Computed values

B2GP-PLYP-D3(BJ)//ωB97X-D3(BJ) predicts that the gas-phase dissociative ionization e⁻ + VO2(OH) → VO2⁺ + OH + 2 e⁻ (remark: not checked against measurements) has a thermochemical threshold energy at 0 K of 12.82 eV. binary-encounter-Bethe (BEB) theory on Hartree-Fock orbitals with an ωB97M-V threshold gives gaseous La(iPrCp)2 (name: bis(isopropylcyclopentadienyl)lanthanum) (remark: not checked against measurements; Hartree-Fock's electronic state may differ from DFT's) a total electron-impact ionization cross section at 8 eV of 3.36 Å², a total electron-impact ionization cross section at 10 eV of 5.34 Å², a total electron-impact ionization cross section at 12 eV of 7.51 Å², a total electron-impact ionization cross section at 15 eV of 11.0 Å², a total electron-impact ionization cross section at 20 eV of 19.1 Å² and a total electron-impact ionization cross section at 30 eV of 31.0 Å². PBEsol ΔSCF on r2SCAN+rVV10 geometries gives an N atom (bonded to 3 C, and to Ru of the surface) of intact adsorbed NMe3 on bare RuAl(110) (coverage 1.00 per nm²) (remark: not checked against measurements) a core-level N 1s binding-energy shift (relative to N bonded to 3 C in gaseous NMe3, after adding the adsorbate-free surface's work function) of 0.17 eV. r2SCAN with semicore states predicts that a Ga atom (bonded to 4 O at 1.79 to 1.95 Å) in InGaZnO4 (amorphous, low density, 4.75 g/cm³) (defect-free, melt-quenched sample 4) (remark: such values missed their lab check; a learned potential made the glass) has a quadrupole coupling C_Q of ⁷¹Ga of -22.8 MHz. r2SCAN on r2SCAN+rVV10 geometries gives the reaction Si-H + H2S → Si-SH + H2 of one molecule with one Si-H bond in hydrogenated amorphous silicon carbonitride (SiCN:H) with 39% H (modelled as Si36N22C28H54) (at one 1.5 Å bond picked for a low product, with the attacked Si bonded to 1 H, 1 N and 2 C, and the leaving H to 1 Si) (remark: not checked against measurements; the glass is a bond-switching model) an energy of the molecule beside the bond before it reacts (relative to the free gas and the empty glass) of -0.18 eV. HSE06+rVV10 on r2SCAN+rVV10 geometries predicts that one Ir atom on free-standing monolayer 1H-MoS2 with one Mo vacancy (remark: the same calculation in r2SCAN+rVV10 missed its lab check) has a binding energy (at its deepest site, against the free atom, positive if bound) of 11.35 eV and an energy relative to an adatom on the pristine sheet (at its deepest site) of -8.32 eV. r2SCAN+rVV10 gives Ta adatom on a free-standing 1H-WSe2 monolayer with two neighbouring V_Se2 column vacancies, top and bottom Se missing in each (at the site where it adsorbs) a Bader charge of Ta of 0.77 e, a Hirshfeld moment of Ta of 0.01 μB, a net spin moment of 1 μB, a shortest Ta-W distance of 2.57 Å and a shortest Ta-Se distance of 2.72 Å. RPBE + Boltzmann transport with electron-phonon scattering predicts that TaH2 (Fm-3m) (remark: the same calculation in r2SCAN missed its lab check) has a phonon-limited resistivity at 295 K of 20.9 μΩ cm and an electron mean free path at 295 K, as ρλ over the phonon-limited resistivity of 3.50 nm. HSE06 gives the La_Al substitution in the Mo(110)/amorphous Al2O3/Mo(110) sandwich containing 6.2 extra O per nm² (z = 2.4 Å from the electrode's outer plane, interface 1, 5 O coordination, 8.9×10¹³ cm⁻²) (remark: one site in one model; a hybrid's energy for a metal is a doubtful reference; not checked against measurements) a formation energy at the electrode's Fermi level (against double hcp La and fcc Al) of 0.33 eV. scalar-relativistic r2SCAN gives an isolated pair of neutral K and Ta atoms (lowest electronic state found, positive if the Ta end is positive) a dipole moment (2.2 Å apart) of -6.22 D, a dipole moment (2.4 Å apart) of -6.33 D, a dipole moment (2.6 Å apart) of -6.59 D and a dipole moment (2.8 Å apart) of -6.96 D. PBEsol ΔSCF on r2SCAN+rVV10 geometries gives a C atom (in C2H5; bonded to 3 H and C) of reacted ZnEt2 (split into C2H5Zn (on O) and C2H5 (on Al)) on bare (0001) surface of α-Al2O3 (at a coverage of 0.73/nm²) (remark: not checked against measurements; other products may be lower) a core-level C 1s binding-energy shift (relative to C bonded to 3 H and C in gaseous ZnEt2) of -1.42 eV. HSE06 ΔSCF on r2SCAN+rVV10 geometries gives an O atom (in C4H12NO3Si; bonded to C and O; accepting an H bond from O) of the adsorbed product of the step O-SiMe2(NMe2)* + O3 → O-SiMe(NMe2)(CH2-OOOH)* (earlier: SiMe2(NMe2)2 binds at O-H and loses NMe2 as HNMe2) on α-cristobalite SiO2(101) with 4.9 single silanols per nm² (coverage 0.61 per nm²) (remark: its lab check passed, but had no case like this; the product may have lower forms) a core-level O 1s binding energy (from the vacuum level of the adsorbate-free surface, calibrated to one measured line) of 539.47 eV and a core-level O 1s binding-energy shift (relative to the substrate's own line) of 1.52 eV. r2SCAN ΔSCF on r2SCAN+rVV10 geometries predicts that a surface Co atom (bonded to 9 Co, and to 2 C of the adsorbate; 0.2 Å above the adsorbate-free surface's top heavy atom) beside reacted EtI (split into C2H5 (on Co) and I (on Co)) on bare Co(0001) surface (at a coverage of 1.19/nm²) (remark: its lab check passed, but had no case like this; its calibration, in a metal, may not carry over; other products may be lower; about the mean of a spin-split line) has a core-level Co 2p3/2 binding energy (from the Fermi level, calibrated to one measured line) of 778.37 eV. r2SCAN+rVV10 predicts that a surface Si atom (bonded to 3 N, and to C of the adsorbate; 1.8 Å below the adsorbate-free surface's top heavy atom) beside reacted 3-hexyne (inserted into a surface Si-N bond) on a-Si3N4 with 4.3 NH2 sites and 4.3 NH sites per nm² of surface (at a coverage of 0.86/nm²) (remark: one small patch, and a learned potential made the glass; the surface is metastable, as it has a lower form; other products may be lower) has a shortest bond length Si-N of 1.73 Å, a longest bond length Si-N of 1.79 Å and a bond length Si-C (to the adsorbate) of 1.85 Å. ωB97M-V/SMD//B3LYP-D4 gives the third transition state in the aqueous cleavage of the Si-O bond of Si(OSiH3)(CH3)2-OSiH3 (a cluster model of a low-k organosilicate) by water (3 further explicit waters, in pure water, associative path; at this point: Si-O breaks and 2 H transfers) a Si-O Wiberg bond order (bond to the leaving group) of 0.43, an intrinsic atomic orbital charge on the central Si of 1.66 e and an intrinsic atomic orbital charge on the leaving O of -1.00 e. harmonic transition-state theory on rev-vdW-DF2 predicts that the reaction CH2C* → CH2* + C* on N/Ti-terminated TiN(100) (remark: this method missed its lab check on barriers; the surface itself rearranges; only an estimate, as no saddle converged) has a log10 of the forward rate constant in s⁻¹ (200 °C) of -5.2, a log10 of the forward rate constant in s⁻¹ (300 °C) of -1.8, a log10 of the forward rate constant in s⁻¹ (400 °C) of 0.6 and a log10 of the backward rate constant in s⁻¹ (300 °C, per site at unit coverages) of 13.1. r2SCAN+rVV10 predicts that the Mo(110)/w-Al0.67Sc0.33N(0001)/Mo(110) capacitor in short circuit (8 cation planes thick, ordered alloy with zigzag chains of the rarer cation, bcc Mo strained to fit the film, abrupt single-domain model, with 2/3 N added for each outermost cation at its top interface, polarized away from the top interface, planes counted from the interface that the polarization points away from) (remark: not checked against measurements; an electrode reconstructed) has a mean cation Bader charge in cation plane 1 of 2.21 e, a mean cation Bader charge in cation plane 2 of 2.23 e, a mean cation Bader charge in cation plane 3 of 2.22 e, a mean cation Bader charge in cation plane 4 of 2.22 e, a mean cation Bader charge in cation plane 5 of 2.23 e and a mean cation Bader charge in cation plane 6 of 2.23 e. HSE06 predicts that a stack of Al2O3 on In-terminated InP(001) (interface 2, the lower cation-terminated (001) face of InP against Al2O3) (remark: one small model of the interface; this method missed its lab check) has a valence band offset (VBM of InP less that of amorphous Al2O3) of 1.31 eV and a conduction band offset (CBM of amorphous Al2O3 less that of InP) of 2.81 eV. HSE06 on r2SCAN geometries predicts that a Zn atom (bonded to 3 O and 1 H; to 4 O without the defect; 1.78 Å from the defect) at an O vacancy holding one H (charge +1; as H on metal; the missing O was bonded to 2 Ga and 1 Zn; nearest metals Ga at 1.9 Å, Zn at 1.9 Å, Ga at 2.4 Å, Ga at 2.4 Å and Ga at 3.4 Å) in amorphous In-Ga-Zn-O (In:Ga:Zn = 2:1:1) (remark: such values missed their lab check; a learned potential made the glass; the sign means little, as η is near 1) has a quadrupole coupling C_Q of ⁶⁷Zn of -17.7 MHz. RPBE//r2SCAN+rVV10 gives the reaction aniline → C6H7N* (in which its C bonds to the surface's O) on Ru(0001), with a quarter layer of O in hcp hollows (2×2) (1.01 nm² cell) (remark: not checked against measurements) a reaction energy (from the separated reactants to the adsorbed products, with the surface annealed) of 0.62 eV. r2SCAN with HSE06 band edges gives interstitial B in diamond-cubic Ge (Fd-3m) (in the growth that favours it most, with chemical potentials relative to the elements of -0.02 eV for B) (remark: an unsure finite-size correction; a lower state may be missing; the defect may not keep this charge in a larger cell; not checked against measurements) a formation energy with Fermi level at valence band top (charge -2) of 6.04 eV. HSE06 on r2SCAN geometries gives a Ga atom (bonded to 5 O; 3.59 Å from the defect) at an O vacancy holding one H (charge -1; as H on metal; the missing O was bonded to 1 In and 2 Ga; nearest metals Ga at 1.6 Å, Ga at 2.2 Å, In at 2.5 Å, Ga at 2.7 Å and Ga at 3.5 Å) in amorphous In-Ga-Zn-O (In:Ga:Zn = 2:3:1) (remark: such values missed their lab check; a learned potential made the glass; it may ionize in a larger cell; metals trap two of the electrons, and in HSE06 such forms are almost never as stable as charge +1) a quadrupole coupling C_Q of ⁷¹Ga of -21.6 MHz. DD-RSH-CAM gives a zinc atom occupying a zirconium lattice site in HfZrO4 (Cmmm) a distance from the Zn atom to its nearest neighbour, O (charge +3) of 1.86 Å, a displacement of the Zn atom from the lattice site (charge +3) of 1.49 Å, a distance from the Zn atom to its nearest neighbour, O (charge +2) of 1.88 Å, a displacement of the Zn atom from the lattice site (charge +2) of 1.18 Å, a distance from the Zn atom to its nearest neighbour, O (charge -1) of 2.08 Å and a displacement of the Zn atom from the lattice site (charge -1) of 0.13 Å. HSE06 ΔSCF on r2SCAN+rVV10 geometries predicts that an N atom (in C4H12HfN2; bonded to 2 C and Hf) of the adsorbed product of the step O-H* + O-Hf(NMe2)3* → (O)2Hf(NMe2)2* + HNMe2 (earlier: Hf(NMe2)4 binds at O-H and loses NMe2 as HNMe2) on hydroxylated monoclinic HfO2(-111), with 2.3 terminal OH and 2.3 bridging OH per nm² (coverage 0.76 per nm²) (remark: not checked against measurements; the product may have lower forms) has a core-level N 1s binding-energy shift (relative to N bonded to 2 C and Hf in gaseous Hf(NMe2)4) of -0.35 eV.